Simulation summary

According to r2SCAN+D3, SbAs (space group R3m, #160) has an E_f of -0.01 eV per atom.